Simulation summary

PBE0 predicts that lithium tetrathiophosphate (Pmn2₁) has a calculated maximum bandgap in the neighbourhood of the Fermi energy of 4.660 eV and a calculated gap between the highest occupied and lowest unoccupied levels of 4.660 eV.
r²SCAN+D3(BJ)-ATM predicts that the (1 0 0) facet of beta-zirconium monosilicide (9.3 Å thick layer) has a surface energy σ of 2.65 J/m^2.
r²SCAN predicts that stannite copper cadmium germanium sulfide has a strong-absorption onset (α = 10 μm⁻¹) of 1.916 eV, a reflectance (589 nm) of 28.68 %, an index of refraction n for 589 nm light of 3.105, an Im(ñ) at 589 nm of 0.750, an index of refraction n for 193 nm light of 2.128 and an Im(ñ) at 193 nm of 1.476.
r²SCAN+rVV10 gives neutral antisite vanadium on the iron sublattice in Fe₂Pt₉V (P4/mmm) (48 atoms per supercell) a DOS within ~0.4 eV of E_F of 0.820 states/eV per atom, a spin polarisation in the vicinity of the Fermi level of 2.90 %, a M_tot per cell of 41.35 μB and a maximum site-projected spin moment of 3.635 μB.
SCAN+rVV10 predicts that the As_N defect in silver tetracyanoborate (P4̄3m) (1 of 16 replaced) has a calculated maximum bandgap in the neighbourhood of the Fermi energy of 3.747 eV and a calculated gap between the highest occupied and lowest unoccupied levels of 3.747 eV.
GGA-PBEsol gives NbRuTaW (F4̄3m) an average volume per atom of 16.0 Å³ per atom.
SevenNet-0 (machine-learned potential) gives the Zr_Sr defect in Cr₂P₂Sr (I4/mmm) (1 of 5 replaced) a ΔE_sub of 1.19 eV.
HSE predicts that Cu₂S₂SiTe₂Zn (Fmm2) has a calculated bandgap of 1.03 eV.
LDA gives the (112̄0) facet of Co₃FePd₂ (P3m1) (5.2 Å thick layer) a calculated bandgap of 0.00 eV.
HSE gives the neutral Srᵢ defect in H₅NiSr₂ (I4mm) (32-atom cell, μ_i = μ_i(pure element)) (remark: doubtful: it includes the strain energy of another functional's geometry) an E_form of 1.57 eV.
rigid-ion Morse (force field) predicts that the (0 1 0) facet of lithium zirconium oxide (Cmmm) (19.0 Å thick layer) has a surface energy σ of 0.73 J/m^2.
RS-DDH predicts that Mg₂NiO₄ (Imma) has a calculated maximum bandgap in the neighbourhood of the Fermi energy of 2.254 eV and a calculated gap between the highest occupied and lowest unoccupied levels of 2.254 eV.
GGA-PBEsol predicts that Co₂Ni₆Pd (C2/m) (remark: without LO-TO splitting) has a highest-frequency Γ mode without LO–TO splitting of 279 cm-1.
r²SCAN gives the (0 0 1) facet of Cr₂V (I4/mmm) (12.9 Å thick layer) (remark: doubtful) a work function φ of 3.70 eV.
r²SCAN gives the (1 1 0) facet of AgAl₃ (P4/nmm) (8.1 Å thick layer) a calculated bandgap of 0.00 eV.
SevenNet-0 (machine-learned potential) gives the Cu_Sn defect in rock-salt stannous selenide (1 of 16 replaced) a ΔE_sub of 0.51 eV.
HSE03 gives the (1 1 0) facet of Ag₃PdSc₄ (P4/mmm) (11.8 Å thick layer) a calculated bandgap of 0.00 eV.
HSE predicts that the (100) surface of HfTaSi (P4/nmm) (5.7 Å film) has a calculated bandgap of 0.00 eV.
LAK gives the neutral In_Al defect (site 2 of 7) in Al₇As₂InP₆ (Cm) (32-atom cell, μ_i = μ_i(pure element)) (remark: doubtful: it includes the strain energy of another functional's geometry) an E_form of 0.75 eV.
MACE-MPA-0 (machine-learned potential) gives the (1 0 1) facet of Mo₂Ni (I4/mcm) (3.7 Å thick layer) a surface energy σ of 2.42 J/m^2.
GGA-PBEsol gives Cs2AuMnBr6 (I4/mmm) a lowest zone-center optical phonon frequency (negative if imaginary) of 17.96 cm-1.
HSE06+D3 gives a freestanding sheet of BrClO₂Sc₂ (Pmm2) (2 monolayers) an energy of cleavage of 0.16 J/m^2.
WC gives the (1 1 0) facet of KNaRbSb (F4̄3m) (11.5 Å thick layer) a CBM depth below vacuum of 1.56 eV.
r²SCAN predicts that the Sn_As defect (next to 4 Al) in Al₂AsGaSb₂ (P3m1) (1 of 8 replaced) has a cell parameter a of 4.242 Å, a c lattice constant of 21.08 Å, an average distance from the impurity site to the 4 nearest atoms of 2.632 Å and a ΔV_atom/V_atom of 1.009 %.